Calculated properties

crystal & symmetry & case & theory & remark & result & measured \\
\hline
MgInBi & F4̄3m, No. 216 & neutral Mg self-interstitial (Mgᵢ), 24-atom supercell, elemental reference states & MACE-MPA-0+D3(BJ) (machine-learned potential) & - & ΔE_f -0.31 eV & - \\
chalcopyrite silver aluminum disulfide & - & neutral vacant Ag site (Va_{Ag}), 40-atom supercell, elemental reference states & DFT (LDA) & doubtful: it includes the strain energy of another functional's geometry & ΔE_f 1.34 eV & - \\
Sn₆S₂SeTe₃ & C2/m, No. 12 & (010) surface plane, thickness t = 12.9 Å & HISS & - & VBM depth below vacuum 4.84 eV & - \\
In₂GaSbP₂ & C2/m, No. 12 & - & DFT-PBEsol & - & cell volume per atom 21.2 Å3/atom & - \\
Hf₃Mn₂Fe & P4/mmm, No. 123 & - & DFT-PBEsol & - & net spin moment 0.21 μB per atom & - \\
Zr₂Zn₃ & Cmcm, No. 63 & (001) surface plane, thickness t = 6.3 Å & MACE-MPA-0 (machine-learned potential) & - & surface energy 1.54 J m⁻² & - \\
La₂Au & Pnma, No. 62 & (001) surface plane, thickness t = 14.1 Å & HSE03 & - & calculated E_g 0.00 eV & - \\
AlBN2 & R3m & (11-20) surface, 7.1 Å film & sX-LDA & - & calculated E_g 3.02 eV & - \\
Mg₃Cd₂HgS₆ & Cm, No. 8 & neutral vacant Cd site (Va_{Cd}) (site 2 of 2), supercell size: 36 atoms & MN15-L & - & net magnetic moment of the simulation cell (spin only) 2 μB; highest spin magnetic moment among all atomic sites 0.336 μB & - \\
Hg₂ZnS₂Se & Cm, No. 8 & - & PBE0-1/3 & - & calculated largest E_g near the Fermi energy 1.928 eV; calculated energy separation between the highest filled and lowest empty states 1.928 eV & - \\
Ti₂Ru₄PtAl₃ & R3m, No. 160 & - & DFT-PBEsol & without LO-TO splitting & highest optical phonon frequency at Γ 334 1/cm & - \\
ordered Ba₀.₅Sr₀.₅Cd & R3m, No. 160 & - & DFT-HSE06 & - & calculated E_g 0.00 eV & - \\
HfPd₂In & P4/mmm, No. 123 & (110) surface plane, thickness t = 4.7 Å & DFT-PBEsol & doubtful & density of electronic states g(E) within roughly 0.2 eV on either side of the Fermi level 0.801 states/eV per atom & - \\
MgTi₄O₈ & F4̄3m, No. 216 & (001) surface plane, thickness t = 12.6 Å & DFT (LDA) & doubtful: the k-mesh, or the interpolation on it, may be too coarse & WF 3.80 eV & - \\
ScCo2NiC & P4/mmm & neutral Co-on-Sc antisite, 30-atom cell & DFT-PBEsol & - & density of electronic states g(E) within roughly 0.4 eV on either side of the Fermi level 0.801 states/eV per atom; spin polarisation in the vicinity of the Fermi level -20.88 %; net magnetic moment of the simulation cell (spin only) 3.313 μB; highest spin magnetic moment among all atomic sites 2.070 μB & - \\
GaAl₅P₆ & R3, No. 146 & Ni substitutional on Al (Ni_{Al}) (site 2 of 3), sublattice concentration 1/20 & DD-RSH-CAM & - & net magnetic moment of the simulation cell (spin only) 3 μB; highest spin magnetic moment among all atomic sites 1.763 μB & - \\
silicon & P222₁, No. 17 & As substitutional (As_{Si}) (site 7 of 7), sublattice concentration 1/36 & DFT-PBEsol & - & calculated largest E_g near the Fermi energy 0.827 eV; calculated energy separation between the highest filled and lowest empty states 0.000 eV & undoped Si (diamond, Fd-3m): band gap = 1.14 eV (298 K) \\
Ba₃OS₂ & P3̄m1, No. 164 & neutral vacant Ba site (Va_{Ba}) (next to 3 O and 3 S), 24-atom supercell, elemental reference states & SevenNet-0 (machine-learned potential) & - & ΔE_f 5.41 eV & - \\
HgNaKTe$_2$ & I$\bar{4}$m2 & Rb incorporated on the K sublattice, 1 in 9 & DFT-r2SCAN & - & a-axis lattice constant 4.695 Å; unit-cell edge length c 15.34 Å; average distance from the dopant site to its 8 nearest neighbors 3.894 Å; relative change in volume per atom 0.397 % & - \\
Ta₄WMn₅ & P4/mmm, No. 123 & (101) surface plane, thickness t = 11.8 Å & PET-OMat-S (machine-learned potential) & - & surface energy 3.14 J m⁻² & - \\
TiAl3-type TaNi₃ & - & (100) surface plane, thickness t = 3.6 Å & DFT (LDA) & - & WF 4.89 eV & - \\
La₃Au₂Ag₃ & P6̄2m, No. 189 & (101̄0) surface plane, thickness t = 12.9 Å & DFT-PBEsol & - & surface energy 1.19 J m⁻² & - \\
Au₃Ag & Cmmm, No. 65 & Cu substitutional on Ag (Cu_{Ag}), sublattice concentration 1/8 & DFT-r2SCAN & - & density of electronic states g(E) within roughly 0.4 eV on either side of the Fermi level 0.255 states/eV per atom & - \\
SrPt2Si & P6222 & (11-20) surface, 7.2 Å film & PET-OMAD-S (machine-learned potential) & - & surface energy 1.45 J m⁻² & - \\